MgZn2Sb2 (No. 164) was studied in DFT-r2SCAN, where its shear modulus equals 18 GPa and its Young's modulus equals 48 GPa.